Calculated properties

Task: estimate the DSH result for Mg2AsN3 (Cmce).
Answer: computed lowest direct bandgap 3.646 eV

Task: estimate the RS-DDH result for In2Si2O7 (Fd-3m) (at 5 GPa).
Answer: computed lowest direct bandgap 5.130 eV